Calculated properties

At the ωB97M-V/SMD//B3LYP-D4 level, the first transition state in the aqueous cleavage of the Si-O bond of Si-OH at a bridgehead of the cage Si(OSiH2O)3SiH (a cluster model of SiO2) by water (helped by H3PO4) (3 further explicit waters, etchant at 1 mol/L, associative path; at this point: Si-O forms) shows a Wiberg bond index (WBI) for the Si-O bond to the departing group of 0.75, a net atomic charge of the silicon centre from intrinsic atomic orbitals of 1.90 e, an IAO atomic charge on the departing O atom of -0.85 e and a Wiberg bond order of the Si–O bond being formed of 0.19.
At the DFT (r2SCAN) level, an O atom (neighbours Zn at 1.83 Å (which has 4 O), Zn at 1.86 Å (4 O), Zn at 1.91 Å (4 O); 2.74 Å from the defect) at an O vacancy (charge +2; the missing O was bonded to 1 Ga and 2 Zn; nearest metals Ga at 2.4 Å, Zn at 2.7 Å, Zn at 2.7 Å, Zn at 2.7 Å and Zn at 2.8 Å) in amorphous Ga-Zn mixed oxide with a molar Ga-to-Zn ratio of 1:5 (remark: such values missed their lab check; a learned potential made the glass) shows a ¹⁷O NMR quadrupolar coupling parameter C_Q of 3.23 MHz and an EFG tensor asymmetry of 0.62.
According to DFT (PBEsol), diffusion of the interstitial H along the Σ5 (001) twist grain boundary in diamond-cubic Si (net charge +1 e) (remark: not checked against measurements; no finite-size charge correction) has a migration activation energy Ea,m parallel to [310] of 0.86 eV, a migration activation energy Ea,m parallel to [-130] of 0.76 eV and a lowest activation energy for migration along the boundary minus that in the bulk of 0.45 eV.
According to LAK on r²SCAN geometries, an O atom (bonded to 1 In and 3 Zn; 3.97 Å from the defect) at interstitial H (charge +1; as a hydroxyl; nearest metals Zn at 2.4 Å, Ga at 2.6 Å, Zn at 2.6 Å, Zn at 2.7 Å and In at 2.8 Å) in amorphous In-Ga-Zn oxide (In:Ga:Zn = 5:1:6) (remark: such values missed their lab check; a learned potential made the glass) has a ¹⁷O NMR quadrupolar coupling parameter C_Q of -2.11 MHz.
At the hybrid DFT (HSE06) level, interstitial Cr (Cr(i)) diffusion in wurtzite beryllium oxide (space group #186) (path: the lowest for long-range travel, charge 0) (remark: not checked against measurements) shows a diffusion barrier of 1.78 eV and a migration volume (positive if pressure raises the barrier) of 1.6 Å3.
At the PBEsol on HSE06 geometries level, Sn on Ga's site with added H (charge 0; 1.1 Å into the amorphous InGa3Zn2O8 from the interface; nearest its centre are O at 1.1 Å, H at 1.9 Å and Sn at 1.9 Å) in a stack of a-Al2O3/a-InGa3Zn2O8 stack (remark: atoms' shifts narrowly missed their lab check; one small model of the interface) shows an initial-state contribution to the defect-induced Al 2p binding-energy shift of an atom 3.5 Å from the defect's center of -0.09 eV, an initial-state contribution to the defect-induced Zn 2p binding-energy shift of an atom 3.6 Å from the defect's center of -0.05 eV, an initial-state contribution to the defect-induced O 1s binding-energy shift of an atom 3.8 Å from the defect's center of -0.08 eV and an initial-state contribution to the defect-induced O 1s binding-energy shift of an atom 4.0 Å from the defect's center of 0.18 eV.
At the rev-vdW-DF2 level, the reaction RhCp(CO)2* + O* → Rh(CO)2* + cyclo[CH(O)CHCHCHCH]* on Rh(211) (remark: this method missed its lab check; a bond is so stretched that an adsorbate may be little more than its pieces; the barrier may be far too high, as the path may not begin at the reactant's lowest pose) shows a reaction barrier referenced to the separately adsorbed reactants of 1.86 eV.
At the LAK on r²SCAN geometries level, an In atom (neighbours O at 2.01, 2.07, 2.07, 2.24 and 2.44 Å; nearest metal Ga at 3.05 Å; 2.74 Å from the defect) at interstitial H (charge +1; as a hydroxyl; nearest metals Zn at 2.5 Å, Ga at 2.6 Å, In at 2.6 Å, In at 2.7 Å and In at 2.7 Å) in amorphous In-Ga-Zn-O (In:Ga:Zn = 2:3:1) (remark: such values missed their lab check, which had only other elements; a learned potential made the glass) shows a ¹¹⁵In quadrupolar coupling constant C_Q of 319 MHz and an EFG tensor asymmetry of 0.50.